First-principles data

RPBE//rev-vdW-DF2 gives the reaction Ru(CO)4* → Ru(CO)3* + CO* on Al-terminated RuAl(100) precovered with 3.7 C2H5 per nm² (1.07 nm² of surface per periodic cell) (remark: it may split as it lands; the layer rearranges into a higher form than its reference, and a lower one may exist) an activation energy from the adsorbed reactant of 0.11 eV. rev-vdW-DF2 predicts that NH* → H* + N* on Ru(10-11) (remark: this method missed its lab check) has an activation energy from the adsorbed reactant of 1.23 eV. rev-vdW-DF2 gives the loss of one Cl atom from adsorbed RhCl2 to the Rh(211) surface, leaving RhCl* and Cl*, at a CO precoverage of 5.6 per nm² (1.07 nm² of surface per periodic cell) (remark: this method missed its lab check on clean surfaces' barriers) an activation energy from the adsorbed reactant of 0.38 eV, an activation energy of the reverse reaction from the separately adsorbed products of 0.35 eV and a ΔETS relative to the clean surface (gas-phase reference for both) of 0.72 eV. RPBE//rev-vdW-DF2 gives the reaction SiF* → F* + Si* on Ni/Si-terminated NiSi(010) (axes b < a < c) an activation energy from the adsorbed reactant of 0.93 eV. rev-vdW-DF2 predicts that the reaction Al(acac)(CH3)* → Al(CH3)* + acac* on Mo(110) (acac: acetylacetonate) (remark: this method missed its lab check; DFT didn't follow the whole path) has an activation energy from the adsorbed reactant of 0.66 eV. rev-vdW-DF2 predicts that NH2* dissociation to NH* + H* on the CoSi(100) surface exposing both Co and Si (remark: this method missed its lab check) has an activation energy from the adsorbed reactant of 1.52 eV. RPBE//rev-vdW-DF2 predicts that the reaction Ta(NH2)Cl3* → TaCl3* + NH2* on N-terminated ε-TaN(10-11) has an activation energy from the adsorbed reactant of 0.39 eV. rev-vdW-DF2 predicts that HfHNCl* dissociation to HfNCl* + H* on the HfN(100) surface exposing both Hf and N (remark: this method missed its lab check; the program warned about an electronic state) has an activation energy from the adsorbed reactant of 1.15 eV. optB88-vdW//rev-vdW-DF2 predicts that the reaction Ir(cyclo[CCH2CH2CHCHCH2CH2CH])(Cp)* → Ir(Cp)* + cyclo[CCH2CH2CHCHCH2CH2CH]* on Ir(211) (remark: the same calculation in rev-vdW-DF2 missed its lab check; the barrier may be far too high, as the path may not begin at the reactant's lowest pose) has an activation energy from the adsorbed reactant of 0.94 eV. rev-vdW-DF2 predicts that the reaction Mo(N(CH3)2)(NH2)* → Mo(N(CH3)2)(NH)* + H* on Mo/N-terminated β-Mo2N(001) (remark: this method missed its lab check) has an activation energy from the adsorbed reactant of 1.17 eV. rev-vdW-DF2 predicts that decomposition of adsorbed RhCl(CO)2 to adsorbed RhCl(CO) and adsorbed CO on Al/Rh-terminated RhAl(110) (remark: this method missed its lab check; it probably has a faster way to split) has an activation energy from the adsorbed reactant of 0.19 eV and a saddle-point energy with respect to the gaseous reactant of -3.15 eV. RPBE//rev-vdW-DF2 predicts that CH3CHCH_ad → CH2CHCH_ad + H_ad on PtSi (011) (Si-terminated, axes b < a < c) has an activation energy from the adsorbed reactant of 1.03 eV. r²SCAN+rVV10//rev-vdW-DF2 gives the surface reaction Al(acac)Cl2(ads) → AlCl2(ads) + acac(ads) on CoAl(110) with Al/Co termination (acac: acetylacetonate) (remark: the same calculation in rev-vdW-DF2 missed its lab check; the slab's lower magnetic state isn't used) an activation energy from the adsorbed reactant of 0.98 eV and a saddle-point energy with respect to the gaseous reactant of -1.52 eV. r²SCAN+rVV10//rev-vdW-DF2 gives the elementary step SiF3N(CH3)2* → SiF2N(CH3)2* + F* over the silicon-terminated (021) facet of C49-phase TiSi2 (axis convention a < c < b) (remark: the same calculation in rev-vdW-DF2 missed its lab check; DFT didn't follow the whole path) an activation energy from the adsorbed reactant of 0.52 eV and a saddle-point energy with respect to the gaseous reactant of -0.04 eV. optB88-vdW//rev-vdW-DF2 gives C2H5* dissociation to CH3CH* + H* on the IrAl(110) surface exposing both Al and Ir (remark: the same calculation in rev-vdW-DF2 missed its lab check) an activation energy from the adsorbed reactant of 0.59 eV. RPBE//rev-vdW-DF2 predicts that the reaction Mo((CH3)3CN)(N(CH3)2)* → Mo(N(CH3)2)* + (CH3)3CN* on Si-terminated hexagonal MoSi2(10-11) (remark: the saddle has no imaginary mode on a rigid slab; the top lies below the separated reactants or products) has an activation energy from the adsorbed reactant of -0.35 eV. rev-vdW-DF2 predicts that the reaction Ni(acac)2* → Ni(CH3C(O)CC(CH3)O)(acac)* + H* on Al/Ni-terminated NiAl(110) precovered with 7.3 CH3 per nm² (1.64 nm² cell, acac: acetylacetonate) (remark: this method missed its lab check on clean surfaces' barriers) has an activation energy from the adsorbed reactant of 2.14 eV and a saddle-point energy with respect to the gaseous reactant of 1.25 eV. RPBE//rev-vdW-DF2 gives the reaction CH3C(O)CHC(CH2)O* → CH3C(O)CHCCH2* + O* on Al/Sc-terminated Al3Sc(111) an activation energy from the adsorbed reactant of 0.72 eV. rev-vdW-DF2 predicts that SiI3CH2CHCH2_ad → SiI2CH2CHCH2_ad + I_ad on IrSi (011) (Si-terminated, axes b < a < c) (remark: this method missed its lab check) has an activation energy from the adsorbed reactant of 0.59 eV and a saddle-point energy with respect to the gaseous reactant of -1.01 eV. r²SCAN+rVV10//rev-vdW-DF2 gives the reaction Al(CH3O)I* → Al(CH3O)* + I* on Al-terminated Al3Ta(110) (remark: the same calculation in rev-vdW-DF2 missed its lab check; the surface itself rearranges) an activation energy from the adsorbed reactant of 1.02 eV. rev-vdW-DF2 predicts that the reaction Ni(CH2CHCH2)2* → Ni(CH2CHCH2)(CH2CHCH)* + H* on Ni(111) (remark: this method missed its lab check; it probably has a faster way to split) has an activation energy from the adsorbed reactant of 0.53 eV and a saddle-point energy with respect to the gaseous reactant of -1.54 eV. RPBE//rev-vdW-DF2 gives CCCHCHCHCHCHO* dissociation to CCCHCHCHCHCO* + H* at the (111) surface of copper an activation energy from the adsorbed reactant of 1.15 eV. r²SCAN+rVV10//rev-vdW-DF2 predicts that splitting of chemisorbed CH3CHCH into adsorbed CH3CCH and a hydrogen adatom on Si-terminated NbSi2(10-12) (remark: the same calculation in rev-vdW-DF2 missed its lab check) has an activation energy from the adsorbed reactant of 0.66 eV.